First-principles data

rhombohedral BaTiO3 (R3m)
functional: DFT-PBE
remark: doubtful
direction-averaged hole mass mh (harmonic mean): 1.224 m₀

zinc-blende BP (F-43m), -4.5% biaxial strain in the (111) plane, other dimensions held
functional: GFN1-xTB (tight binding)
direction-averaged hole mass mh (harmonic mean): 0.256 m₀
energy relative to the unstrained structure: 73.18 meV/atom
mean in-plane stress σ∥ (positive = tensile): -24.11 GPa

zinc-blende GaAs (F-43m)
functional: DFT-PBEsol
direction-averaged hole mass mh (harmonic mean): 0.064 m₀
Hill-averaged shear modulus GH: 42.95 GPa
isotropic Young's modulus in the Voigt–Reuss–Hill (VRH) scheme: 106.9 GPa
elastic stiffness coefficient c11: 109.7 GPa
elastic stiffness coefficient c12: 49.88 GPa
expt.: hole mass 0.45 m_e (valence band mass), shear modulus 47 GPa (polycrystal, 298 K), Young's modulus 116 GPa, C11 119 GPa (zincblende, 300 K, recommended value), C12 53.2 GPa (zincblende, single crystal, pure)

KO3Cl phase II
functional: WC
direction-averaged hole mass mh (harmonic mean): 2.401 m₀

B2AsSb (R3m), uniaxially strained by -3% along [0001]
functional: DFT-r2SCAN
direction-averaged hole mass mh (harmonic mean): 0.223 m₀
energy relative to the unstrained structure: 13.48 meV/atom
axial stress under uniaxial loading (tensile positive): -9.098 GPa

ZrO2 (P4_2/nmc), uniaxially strained by +1% along [110]
functional: DFT-PBE
remark: doubtful
direction-averaged hole mass mh (harmonic mean): 1.436 m₀

sphalerite-type CdSe
functional: TPSS
direction-averaged hole mass mh (harmonic mean): 0.183 m₀
expt.: CdSe (P63mc): hole mass 0.6 m_e (density-of-states)

CuAu-ordered Ga0.5Al0.5N
functional: DFT (LDA)
direction-averaged hole mass mh (harmonic mean): 0.544 m₀

Al3PAs2 (P3m1)
functional: DFT-PBE
direction-averaged hole mass mh (harmonic mean): 0.266 m₀

In2AlN3 (Imm2), at the lattice parameters of Ga2AlN3
functional: r2SCAN+D4
direction-averaged hole mass mh (harmonic mean): 0.474 m₀

LiF (Fm-3m), -0.5% biaxial strain in the (111) plane
functional: PBEsol+D3(BJ)
remark: doubtful
direction-averaged hole mass mh (harmonic mean): 2.286 m₀

rhombohedral perovskite KNbO3, under biaxial strain of -2.25% in the (0001) plane, other dimensions fixed
functional: LAK
remark: doubtful
direction-averaged hole mass mh (harmonic mean): 1.508 m₀

InCl (Fm-3m)
functional: DFT-PBE
direction-averaged hole mass mh (harmonic mean): 0.334 m₀

cubic CsSrCl3 (Pm-3m)
functional: DFT-PBEsol
remark: doubtful
direction-averaged hole mass mh (harmonic mean): 2.025 m₀

anti-CdCl2-type Cs2O (R-3m), at 1.5 GPa
functional: DFT-PBEsol
direction-averaged hole mass mh (harmonic mean): 1.492 m₀
Hill-averaged shear modulus GH: 7.84 GPa
isotropic Young's modulus in the Voigt–Reuss–Hill (VRH) scheme: 20.88 GPa
elastic stiffness coefficient c11: 34.63 GPa
elastic stiffness coefficient c12: 15.63 GPa

rocksalt CaTe
functional: DFT-PBEsol
direction-averaged hole mass mh (harmonic mean): 0.300 m₀
Hill-averaged shear modulus GH: 25.36 GPa
isotropic Young's modulus in the Voigt–Reuss–Hill (VRH) scheme: 62.97 GPa
elastic stiffness coefficient c11: 94.09 GPa
elastic stiffness coefficient c12: 13.86 GPa
elastic stiffness coefficient c44: 18.49 GPa

zincblende CdS, (001) biaxial strain, ε = -2.4%
functional: revTPSS
direction-averaged hole mass mh (harmonic mean): 0.304 m₀
energy relative to the unstrained structure: 4.311 meV/atom
mean in-plane stress σ∥ (positive = tensile): -1.093 GPa
expt.: unstrained CdS (P63mc): hole mass 0.8 m_e (300 K)

In3P2As (I-4m2)
functional: DFT-PBEsol
remark: doubtful: the gap is so narrow that the bands may be inverted
direction-averaged hole mass mh (harmonic mean): 0.051 m₀

zinc-blende CdTe (F-43m), -1.5% biaxial strain in the (110) plane
functional: AM05+SOC
direction-averaged hole mass mh (harmonic mean): 0.097 m₀
energy relative to the unstrained structure: 3.240 meV/atom
mean in-plane stress σ∥ (positive = tensile): -0.975 GPa
expt.: unstrained CdTe (zincblende, F-43m): hole mass 0.66 m_e (77 K)

ordered Sc0.5In0.5N (R3m)
functional: DFT (LDA)
direction-averaged hole mass mh (harmonic mean): 0.969 m₀

LiI (Fm-3m), (001) biaxial strain, ε = -1.5%
functional: DFT-PBEsol
remark: doubtful
direction-averaged hole mass mh (harmonic mean): 0.622 m₀

Sc3AlN4 (I4/mmm)
functional: LAK
direction-averaged hole mass mh (harmonic mean): 0.371 m₀

cubic perovskite CsHgF3 (Pm-3m), under 2.5 GPa pressure
functional: DFT-PBEsol
remark: doubtful
direction-averaged hole mass mh (harmonic mean): 0.799 m₀

CaF2 (Fm-3m), +2% biaxial strain in the (111) plane, other dimensions held
functional: GLLB-SC
direction-averaged hole mass mh (harmonic mean): 1.366 m₀

PbAg2S2 (P-3m1)
functional: vdW-DF-C09
direction-averaged hole mass mh (harmonic mean): 1.036 m₀
Hill-averaged shear modulus GH: 20.64 GPa
isotropic Young's modulus in the Voigt–Reuss–Hill (VRH) scheme: 56.56 GPa
elastic stiffness coefficient c11: 99.80 GPa
elastic stiffness coefficient c12: 63.71 GPa

akimotoite (MgSiO3) (R-3), at 12 GPa
functional: BLYP
remark: doubtful
direction-averaged hole mass mh (harmonic mean): 2.391 m₀

wurtzite ZnTe
functional: DFT (LDA)
direction-averaged hole mass mh (harmonic mean): 0.228 m₀
expt.: ZnTe (F-43m): hole mass 0.68 m_e

cubic BAs (F-43m), (001) biaxial strain, ε = +3%
functional: GFN1-xTB (tight binding)
direction-averaged hole mass mh (harmonic mean): 0.191 m₀
energy relative to the unstrained structure: 22.10 meV/atom
mean in-plane stress σ∥ (positive = tensile): 8.615 GPa

β-Li3Sb, (001) biaxial strain, ε = +1.6%
functional: DFT-r2SCAN
direction-averaged hole mass mh (harmonic mean): 0.297 m₀
energy relative to the unstrained structure: 1.511 meV/atom
mean in-plane stress σ∥ (positive = tensile): 0.771 GPa

3C-SiC (F-43m), uniaxially strained by +0.8% along [110]
functional: DFT (LDA)
direction-averaged hole mass mh (harmonic mean): 0.500 m₀
energy relative to the unstrained structure: 0.914 meV/atom
axial stress under uniaxial loading (tensile positive): 3.677 GPa
expt.: unstrained SiC (3C, F-43m): hole mass 0.45 m_e

YLuV2O8 (I-4m2)
functional: DFT-PBEsol
remark: doubtful
direction-averaged hole mass mh (harmonic mean): 5.026 m₀

chalcopyrite AgAlTe2
functional: PBE+D3
direction-averaged hole mass mh (harmonic mean): 0.275 m₀